Simulation summary

Q: What does MACE-MPA-0 (machine-learned potential) give for InAl5Rb4 [Imm2] (remark: doubtful: the cell and its end members may not have kept one structure)?
A: The energy of mixing from Rb2In3 and Rb2Al3 in the I4/mmm structure is 19.48 meV/atom.

Task: estimate the DFT-PBEsol result for Rb4AlIn5 [I4mm] (remark: doubtful: the cell and its end members may not have kept one structure).
Answer: energy of mixing from Rb2In3 and Rb2Al3 in the I4/mmm structure 25.87 meV/atom